Computed values

According to rev-vdW-DF2, the SiBrCl3/TiSi(210) adsorption system (Si-terminated surface, crystal axes chosen so that b < c < a) (remark: this method missed its lab check on binding energies) has a harmonic free energy of adsorption at 10 Pa (200 °C) of 0.59 eV, a harmonic free energy of adsorption at 10 Pa (300 °C) of 0.84 eV and a harmonic free energy of adsorption at 10 Pa (400 °C) of 1.08 eV.
At the rev-vdW-DF2 level, SiHF3 on the Si-terminated C49-TiSi2(021) surface (a < c < b) (remark: this method missed its lab check on binding energies) shows a harmonic free energy of adsorption at 10 Pa (200 °C) of 0.89 eV, a harmonic free energy of adsorption at 10 Pa (300 °C) of 1.10 eV and a harmonic free energy of adsorption at 10 Pa (400 °C) of 1.31 eV.
According to r2SCAN+rVV10//rev-vdW-DF2, Mo(CO)6 adsorbed on Mo(111) (remark: the same calculation in rev-vdW-DF2 missed its lab check on binding energies) has a harmonic free energy of adsorption at 10 Pa (200 °C) of -3.51 eV, a harmonic free energy of adsorption at 10 Pa (300 °C) of -3.18 eV and a harmonic free energy of adsorption at 10 Pa (400 °C) of -2.85 eV.
At the rev-vdW-DF2 level, Si2Cl6 adsorbed on Si-terminated ZrSi2(021) (axes c < a < b) (remark: this method missed its lab check on binding energies) shows a harmonic free energy of adsorption at 10 Pa (200 °C) of 0.79 eV, a harmonic free energy of adsorption at 10 Pa (300 °C) of 1.05 eV and a harmonic free energy of adsorption at 10 Pa (400 °C) of 1.31 eV.
At the r2SCAN+rVV10//rev-vdW-DF2 level, the CH3CH(CH3)CH3 adsorbate on the Al/Co-terminated CoAl(110) facet (remark: the same calculation in rev-vdW-DF2 missed its lab check on binding energies; the slab's lower magnetic state isn't used) shows a harmonic free energy of adsorption at 10 Pa (200 °C) of 0.57 eV, a harmonic free energy of adsorption at 10 Pa (300 °C) of 0.79 eV and a harmonic free energy of adsorption at 10 Pa (400 °C) of 1.02 eV.
According to optB88-vdW//rev-vdW-DF2, CH2CCH2 adsorbate on IrSi(011) with Si termination, indexed with axes b < a < c (remark: the same calculation in rev-vdW-DF2 missed its lab check on binding energies) has a harmonic free energy of adsorption at 10 Pa (200 °C) of -0.27 eV, a harmonic free energy of adsorption at 10 Pa (300 °C) of 0.01 eV and a harmonic free energy of adsorption at 10 Pa (400 °C) of 0.29 eV.
According to RPBE//rev-vdW-DF2, atomic I adsorbed on Ru/Si-terminated CsCl-type RuSi(110) (remark: the same calculation in rev-vdW-DF2 missed its lab check on binding energies) has a harmonic free energy of adsorption at 10 Pa (200 °C) of -1.13 eV, a harmonic free energy of adsorption at 10 Pa (300 °C) of -0.93 eV and a harmonic free energy of adsorption at 10 Pa (400 °C) of -0.72 eV.
According to rev-vdW-DF2, AlCpCl2 adsorbed on Al-terminated RuAl(100) (remark: this method missed its lab check on binding energies) has a harmonic free energy of adsorption at 10 Pa (200 °C) of -1.09 eV, a harmonic free energy of adsorption at 10 Pa (300 °C) of -0.81 eV and a harmonic free energy of adsorption at 10 Pa (400 °C) of -0.53 eV.